DFT results

NbCl$_{4}$⁺ + SiH$_{3}$ + 2e⁻ channel in electron ionization of gas-phase Nb(SiH$_{3}$)Cl$_{4}$
functional: B2GP-PLYP-D3(BJ)//ωB97X-D3(BJ)
remark: not checked against measurements
minimum energy thermochemically required for the reaction at 0 K: 9.18 eV